Computed values

[DD-r2SCAN] wurtzite ZnO, O vacancy defect (Vac_{O}), net spin 1 μB at charge +1 and 0 μB at charge 0 (remark: one charge is never the lowest (negative U)): donor level (0/+) above Ev = 1.93 eV, donor level (0/+) below Ec = 1.42 eV
[DFT-HSE06] zinc-blende ZnSe, C in an interstitial position (Cᵢ) (remark: a lower state may be missing; the host's gap may be too narrow; this method missed its lab check): double donor level (+/2+) above Ev = 0.46 eV, double donor level (+/2+) below Ec = 1.96 eV, donor level (0/+) above Ev = 0.98 eV, donor level (0/+) below Ec = 1.44 eV, acceptor level (-/0) above Ev = 1.93 eV, acceptor level (-/0) below Ec = 0.49 eV
[DFT-r2SCAN] bixbyite In2O3 (Ia-3), C on O's site next to F on O's site, in its lowest form at each charge (remark: the pair may not be bound; its two charges lie on unlike sites or axes; not checked against measurements): transition level (+/3+) above Ev = 1.57 eV, pressure coefficient of the (+3/+1) charge transition level with respect to the valence band edge = -27 meV/GPa, pressure coefficient of EC − ε(+3/+1) = 61 meV/GPa
[rev-vdW-DF2] Sb_Se in free-standing monolayer InSe (remark: such values missed their lab check): donor level (0/+) above Ev = -0.10 eV, donor level (0/+) below Ec = 1.56 eV, vacuum-referenced (+1/0) charge transition level = -6.25 eV, acceptor level (-/0) above Ev = 0.71 eV, acceptor level (-/0) below Ec = 0.75 eV, vacuum-referenced (0/-1) charge transition level = -5.45 eV
[r2SCAN+rVV10] Ti_ads on free-standing monolayer penta-PdSe₂ (remark: an unsure charge correction; such values missed their lab check): double acceptor level (2-/-) above Ev = 2.19 eV, double acceptor level (2-/-) below Ec = -0.58 eV, vacuum-referenced (-1/-2) charge transition level = -3.42 eV
[DD-RSH-CAM] In4AsP3 (P-43m), interstitial B, an ordered alloy (remark: a charge may not be stable; a lower state may be missing; this method missed its lab check): transition level (+/3+) above Ev = 0.30 eV, transition level (+/3+) below Ec = 0.88 eV
[rev-vdW-DF2] single C atom adsorbed on a suspended 2H-WSe₂ monolayer (remark: the same atoms are lower as another defect; such values missed their lab check): double donor level (+/2+) above Ev = -0.26 eV, double donor level (+/2+) below Ec = 1.86 eV, vacuum-referenced (+2/+1) charge transition level = -5.57 eV, donor level (0/+) above Ev = 0.62 eV, donor level (0/+) below Ec = 0.98 eV, vacuum-referenced (+1/0) charge transition level = -4.69 eV
[r2SCAN with HSE06 band edges] cubic BAs (F4̄3m, cubic), substitutional H on the As site (H_{As}) (remark: a lower state may be missing): acceptor level (-/0) above Ev = 0.93 eV, acceptor level (-/0) below Ec = 0.89 eV